Calculations on the reaction Si-N + HBr → Si-Br + H-N of one molecule with one Si-N bond in silicon-rich amorphous SiN:H containing 13 at.% hydrogen (modeled as Si52N56H16) (saddle point for a typical Si–N bond (1.75 Å), Si coordinated by 1 H and 3 N, leaving N coordinated by 3 Si, angles to the bond 108° and 133°) with r2SCAN+rVV10 (remark: the glass is a bond-switching model; the highest of 2 saddles) yield an imaginary wavenumber with the rest of the glass held still of 1003 cm-1, a distance from the attacked Si to the leaving N of 1.82 Å, a distance from the attacked Si to the molecule's Br of 3.16 Å, a distance from the molecule's Br to the transferred H of 1.70 Å and a distance from the leaving N to the transferred H of 1.43 Å.